Calculated properties

CuAu-type In0.5Ga0.5As, Ti substituting for Ga, ordered alloy, ground-state structure in each charge state by hybrid DFT (HSE06) (remark: not checked against measurements) => lowest eigenvalue of the elastic dipole tensor in charge state 0 (positive for lattice expansion) 0.3 eV, P_2 (q = 0), elastic dipole tensor eigenvalue with P_1 ≤ P_2 ≤ P_3 (positive for expansion) 2.8 eV, largest principal value of the elastic dipole tensor in charge state 0 (positive for lattice expansion) 2.8 eV
m-HfO2, Os substituting for Hf, ground-state structure at each charge state q by DD-r²SCAN (remark: the supercell may bias an open shell's anisotropy; not checked against measurements) => lowest diagonal component of the elastic dipole tensor in its principal axes, for charge state +1 and a Fermi level at the valence band edge (positive if it swells the crystal) -12.2 eV, elastic dipole tensor, middle principal component, q = +1, E_F at VBM, positive if the defect expands the lattice -2.4 eV, largest eigenvalue of the defect force-dipole tensor at charge +1, with the Fermi level at the valence band edge (positive when the defect expands the lattice) 4.8 eV
4H-SiC, interstitial O atom neighboring an interstitial H atom, ground-state structure at each charge state q by hybrid DFT (HSE06) (remark: not checked against measurements) => lowest diagonal component of the elastic dipole tensor in its principal axes, for charge state +1 and a Fermi level at the valence band edge (positive if it swells the crystal) 5.5 eV, elastic dipole tensor, middle principal component, q = +1, E_F at VBM, positive if the defect expands the lattice 11.9 eV, largest eigenvalue of the defect force-dipole tensor at charge +1, with the Fermi level at the valence band edge (positive when the defect expands the lattice) 31.4 eV
InGaZnO4 [P2/m], Se substituting for O, cation-ordered supercell, global-minimum configuration found per charge state by DFT (r2SCAN) (remark: not checked against measurements) => lowest diagonal component of the elastic dipole tensor in its principal axes, for charge state +2 and a Fermi level at the valence band edge (positive if it swells the crystal) 14.8 eV, elastic dipole tensor, middle principal component, q = +2, E_F at VBM, positive if the defect expands the lattice 18.9 eV, largest eigenvalue of the defect force-dipole tensor at charge +2, with the Fermi level at the valence band edge (positive when the defect expands the lattice) 33.8 eV
beta-Si3N4, Si vacancy neighboring Ge substituting for Si, ground-state structure at each charge state q by hybrid DFT (HSE06) (remark: the supercell may bias an open shell's anisotropy; not checked against measurements) => lowest diagonal component of the elastic dipole tensor in its principal axes, for charge state -1 and a Fermi level at the valence band edge (positive if it swells the crystal) -5.7 eV, elastic dipole tensor, middle principal component, q = -1, E_F at VBM, positive if the defect expands the lattice 7.1 eV, largest eigenvalue of the defect force-dipole tensor at charge -1, with the Fermi level at the valence band edge (positive when the defect expands the lattice) 10.1 eV
ordered Hf0.5Zr0.5O2 [Pc], interstitial H atom neighboring the O vacancy, ordered alloy, ground-state structure in each charge state by DD-r²SCAN (remark: not checked against measurements) => lowest diagonal component of the elastic dipole tensor in its principal axes, for charge state -3 and a Fermi level at the valence band edge (positive if it swells the crystal) -5.5 eV, elastic dipole tensor, middle principal component, q = -3, E_F at VBM, positive if the defect expands the lattice 9.6 eV, largest eigenvalue of the defect force-dipole tensor at charge -3, with the Fermi level at the valence band edge (positive when the defect expands the lattice) 15.5 eV
Si-I, vacancy neighboring substitutional B, ground-state structure at each charge state q by DD-r²SCAN (remark: the spin is unsure) => lowest diagonal component of the elastic dipole tensor in its principal axes, for charge state -1 and a Fermi level at the valence band edge (positive if it swells the crystal) -14.9 eV, elastic dipole tensor, middle principal component, q = -1, E_F at VBM, positive if the defect expands the lattice -14.9 eV, largest eigenvalue of the defect force-dipole tensor at charge -1, with the Fermi level at the valence band edge (positive when the defect expands the lattice) -8.3 eV
wurtzite GaN [P63mc], interstitial H atom neighboring F substituting for N, ground-state structure at each charge state q by hybrid DFT (HSE06) (remark: the pair may not be bound; not checked against measurements) => lowest diagonal component of the elastic dipole tensor in its principal axes, for charge state +3 and a Fermi level at the valence band edge (positive if it swells the crystal) 12.1 eV, elastic dipole tensor, middle principal component, q = +3, E_F at VBM, positive if the defect expands the lattice 17.4 eV, largest eigenvalue of the defect force-dipole tensor at charge +3, with the Fermi level at the valence band edge (positive when the defect expands the lattice) 20.2 eV